Computed values

Formula, Case, Method, Remark, Result
Al(acac)Cl adsorbed on Al/Cu-terminated θ-CuAl2(101), acac: acetylacetonate, RPBE//rev-vdW-DF2, the same calculation in rev-vdW-DF2 missed its lab check, "formation energy (against Al(s), CH4(g), H2O(g), HCl(g) and H2(g)) 3.68 eV"
Al(CH2CHCH2) adsorbed on Al-terminated NiAl(100), -, rev-vdW-DF2, "this method missed its lab check; some starts fell apart, so it may be short-lived", "formation energy (against Al(s), CH4(g) and H2(g)) 1.66 eV"
Ir(CH2CHCH2) adsorbed on Ir(111) precovered with 5.8 N per nm², 1.03 nm² cell, rev-vdW-DF2, this method missed its lab check on clean surfaces, "formation energy (against Ir(s), CH4(g) and H2(g)) 3.24 eV; change in adsorption energy from the clean surface (positive if weaker) 0.36 eV"
vacant Si site near the interface of SiO2 on 4H-SiC(1-100), "3.7 Å into the 4H-SiC from interface 1, at a site bonded to 4 C, Fermi level at the VBM of 4H-SiC, against Si", HISS, one site in one model; the defect moves or rebonds away from this site; not checked against measurements, formation energy (charge +2) 4.28 eV; formation energy (charge +1) 5.64 eV; formation energy (charge 0) 7.92 eV